Calculated properties

* RuCuAl4 [P21/m], (100) surface, 12.4 Å film: DFT-PBE E_vac − E_F 4.26 eV
* SrAuSi3 [I4mm], (100) surface, 8.8 Å film: BLYP (remark: doubtful) density of states within about 0.2 eV of the Fermi energy 0.310 states/eV per atom